Computed values

formula, symmetry, case, theory, remark, p contribution to the site's PAW-sphere spin magnetisation [electrons]
beta-gallium oxide, No. 12, "nearest-neighbor Mg_Ga–Sn_Ga pair, charge +1, spin 1/2, on the Ga site with 6 O at a mean 2.00 Å and the Ga site with 6 O at a mean 2.00 Å, about C1 symmetry, nucleus: O with 2 Ga at 1.81 to 1.82 Å and 1 Mg at 1.98 Å, 2.89 Å from the atom with the most spin", HSE06 hybrid DFT, -, 0.025
ordered Hf0.5Zr0.5O2, No. 7, "Ag_Hf defect, polar orthorhombic phase, Hf and Zr in alternate (001) planes, charge +1, spin 1, about C1 symmetry, nucleus: O with 2 Zr at 2.10 to 2.11 Å, 1 O at 2.19 Å and 1 Hf at 2.67 Å, 4.67 Å from the atom with the most spin", HSE06 hybrid DFT, "a lower, rearranged state exists", 0.494
gallium nitride, -, "Os_Ga defect, charge 0, spin 1/2, about Cs symmetry, nucleus: N with 3 Ga at 1.92 to 1.96 Å and 1 Os at 2.05 Å, 2.05 Å from the atom with the most spin, mean of 2 alike", HSE06 hybrid DFT, -, 0.025
monoclinic zirconia, No. 14, "nearest-neighbor Al_Zr–C_O pair, charge +2, spin 1/2, on the O site with 3 Zr at a mean 2.09 Å, about C1 symmetry, nucleus: O with 1 C at 1.34 Å and 2 Zr at 2.10 to 2.36 Å, 1.34 Å from the atom with the most spin", HSE06 hybrid DFT, -, 0.078
monoclinic HfO2, P21/c, "C on O's site next to S on O's site, charge -1, spin 1/2, on the O site with 4 Hf at a mean 2.20 Å and the O site with 3 Hf at a mean 2.08 Å, about C1 symmetry, nucleus: O with 4 Hf at 2.12 to 2.31 Å, 2.76 Å from the atom with the most spin", HSE06 hybrid DFT, this charge is never the stable one, 0.009
aluminum nitride, -, "nearest-neighbor Y_Al–V_N pair, charge -1, spin 1, about Cs symmetry, nucleus: N with 4 Al at 1.91 to 1.95 Å and 1 Y at 2.89 Å, 2.89 Å from the atom with the most spin", HSE06 hybrid DFT, the ground state is unsure, 0.026
alpha-quartz SiO2, P3221, "Bi on Si's site, charge 0, spin 1/2, about C1 symmetry, nucleus: O with 1 Si at 1.60 Å and 1 Bi at 2.02 Å, 3.15 Å from the atom with the most spin", HSE06 hybrid DFT, -, 0.053
h-BN, P63/mmc, "C on B's site next to Mg on B's site, at the measured lattice, charge +1, spin 1/2, about C1 symmetry, nucleus: N with 3 B at 1.44 to 1.45 Å, 2.41 Å from the atom with the most spin", HSE06 hybrid DFT, -, 0.028